DFT results

Ni11Mn2O13 in P-1
functional: r2SCAN+U
largest atomic magnetic moment: 4.18 Bohr magnetons
J_s: 0.00 T
magnetic energy difference ΔE = E_other − E_FM (lowest-energy other order): -100 meV per magnetic atom

triclinic Sc6V24C25 in P1, No. 1, H interstitial (H_i)
functional: DFT-r2SCAN
binding energy of an extra hydrogen atom to the host lattice: 0.43 eV
excess volume of the cell with one added H atom over the pristine cell: 1.0 Å³
net spin moment change of the simulation cell after inserting one hydrogen atom: 0.00 Bohr magnetons

cubic magnesium hexafluorosilicate (MgSiF6) in Fm-3m, No. 225
functional: DFT-r2SCAN
theoretical density: 2.82 g/cc
energy above the lowest-energy combination of other phases: 9 meV/atom
cohesion energy: 5.06 eV atom⁻¹

beta-tin germanium in I41/amd, No. 141
functional: DFT-r2SCAN
theoretical density: 6.46 g/cc
cohesion energy: 3.52 eV atom⁻¹
electronic DOS g(E_F): 0.356 per eV per atom
experiment: Ge (Fd-3m): cohesive energy = 372 kJ/mol (0 K); Ge (diamond, Fd-3m): density = 5.32 g/cm³ (298 K)